First-principles data

Sn/GaAs(001) contact by r²SCAN => interface energy 0.456 J/m²
Ta<sub>3</sub>Al<sub>2</sub>C(110) [P4<sub>1</sub>32]/BN(110) [F-43m] by r²SCAN+rVV10 => shortest distance across 1.87 Å, interface dipole -0.888 eV
Au(110) [Fm-3m]/LaSb<sub>5</sub>O<sub>12</sub>(10-14) [R-3m] by r²SCAN+rVV10 (remark: this method failed a lab check: work of separation) => work of separation 0.901 J/m²
Ir(001) deposited on GeO<sub>2</sub>(0001) (quartz type) by r²SCAN+rVV10 (remark: this method failed a lab check: a work of adhesion's change between two substrates) => work of separation 0.450 J/m², work of adhesion (at most twice the metal's surface energy) 0.446 J/m², contact angle 151 degrees
P63/mmc Cr2AlC(10-10) on R3m BaTiO3(11-20) by r²SCAN+rVV10 (remark: this method failed a lab check: work of separation) => work of separation 1.08 J/m²
IrSi(101) [Pnma]/TaNi<sub>3</sub>(001) [Pmmn] by r²SCAN+rVV10 => work of separation 4.00 J/m², shortest distance across 2.10 Å, contact potential 0.152 eV
C49-TiSi2 on AlP(001) by r²SCAN with HSE06 band edges (remark: this method failed a lab check: a barrier's change between two contacts on one III–V crystal; this method failed a lab check: a barrier's change between two nitrides or other such compounds on Si or Ge) => electron barrier 0.961 eV, hole barrier 1.30 eV
film of GeO<sub>2</sub>(110) [P4<sub>2</sub>/mnm] on CsCl(110) [Pm-3m] by r²SCAN+rVV10 with HSE06 band edges => valence offset (film less substrate) -0.635 eV, conduction offset (film less substrate) -3.47 eV
R-3 CaSnO3(01-12) on I-42d CuGaS2(101) by r²SCAN+rVV10 => work of separation 0.998 J/m², shortest distance across 1.86 Å, interface dipole -1.94 eV
film of SrCN<sub>2</sub>(11-20) [R-3m] on CuInS<sub>2</sub>(101) [I-42d], coincidence cell 2 by r²SCAN+rVV10 with HSE06 band edges => valence offset (film less substrate) -1.01 eV, conduction offset (film less substrate) 2.21 eV
WSi<sub>2</sub>(101) [I4/mmm]/MoS<sub>2</sub>(0001) [R3m] by r²SCAN+rVV10 (remark: this method failed a lab check: work of separation) => work of separation 0.387 J/m²
Cu(100) [Fm-3m]/PdSb<sub>2</sub>(100) [Pa-3] by r²SCAN+rVV10 => work of separation 1.89 J/m², shortest distance across 2.42 Å, contact potential -0.0421 eV